DFT results

Calculations on monoclinic Co5Na2O10(100) surface (space group #12) with r2SCAN+U+rVV10 yield an E_surf of 1.06 J/m².
With hybrid DFT (HSE06), we obtain for triclinic CsF2NbO5W (space group #1) a calculated E_g (direct) of 4.62 eV.
With DFT (r2SCAN), we obtain for a neutral vacant Cd site (Va_{Cd}) in cubic Al3CdLiP4 (space group #215) (cadmium chemical potential at its upper limit) a defect formation enthalpy ΔH_f of 3.53 eV.
Calculations on cubic As4GeS8 (space group #216) with r2SCAN+rVV10 yield a ρ_calc of 3.60 g cm⁻³, an E_compound − E_competing phases of 78 meV per atom and an E_coh per atom of 3.29 eV/atom.
Calculations on orthorhombic Nb2O5(211) surface (space group #59) with DFT (r2SCAN) yield an E_surf of 0.82 J/m².
Calculations on orthorhombic Bi2Mo3O12 (space group #32) with DFT (r2SCAN) yield a bulk modulus of 34 GPa.
With DFT (r2SCAN), we obtain for cubic Pd3Sb4Zr3 (space group #220) a ρ_calc of 8.58 g cm⁻³, an E_compound − E_competing phases of 58 meV per atom and an E_coh per atom of 4.71 eV/atom.
Calculations on orthorhombic Bi2O2Sr5 (space group #46) with DFT (r2SCAN) yield a ρ_calc of 5.40 g cm⁻³, an E_compound − E_competing phases of 60 meV per atom and an E_coh per atom of 4.06 eV/atom.
With HSE06+D3, we obtain for monoclinic FHO9Zn9 (space group #4) a heat of formation of -1.55 eV/atom.
With DFT (r2SCAN), we obtain for tetragonal Au2Ta3Ti2 (space group #139) an atomic volume of 17.3 Å^3/atom.
With DFT (r2SCAN), we obtain for Zr24IrO47 (space group P1) a ρ_calc of 5.98 g cm⁻³, an E_compound − E_competing phases of 82 meV per atom and an E_coh per atom of 7.45 eV/atom.
With optB86b-vdW, we obtain for orthorhombic F2Ga6IO14Sb (space group #44) a heat of formation of -1.67 eV/atom.
Calculations on rhombohedral C8NaSb2TaZr8 (space group #166) with DFT (r2SCAN) yield a shear modulus G of 92 GPa and a Young's modulus (Y) of 231 GPa.
Calculations on monoclinic O5SSr6 (space group #12) with DFT (r2SCAN) yield a ρ_calc of 4.68 g cm⁻³, an E_compound − E_competing phases of 88 meV per atom and an E_coh per atom of 5.13 eV/atom.
Calculations on tetragonal BiCl4Ga (space group #81) with DFT (r2SCAN) yield a ρ_calc of 3.16 g cm⁻³, an E_compound − E_competing phases of 35 meV per atom and an E_coh per atom of 2.84 eV/atom.
Calculations on tetragonal Al3Ge7Hf6Te2 (space group #119) with r2SCAN+rVV10 yield a total magnetic moment per atom of 0.00 μB per atom.